{"compound": "an 8-layer stack of WS2 in AbA BcB CaC AbA BcB CaC AbA BcB stacking", "system": "sites lettered from the bottom, anions in capitals", "method": "r2SCAN+rVV10", "remark": "not checked against measurements", "layer 3 contribution to the CBM (layers counted from the bottom) [%]": 0.00, "layer 4 contribution to the CBM (layers counted from the bottom) [%]": 0.00, "layer 5 contribution to the CBM (layers counted from the bottom) [%]": 0.00, "layer 6 contribution to the CBM (layers counted from the bottom) [%]": 0.00, "layer 7 contribution to the CBM (layers counted from the bottom) [%]": 0.00, "layer 8 contribution to the CBM (layers counted from the bottom) [%]": 0.00}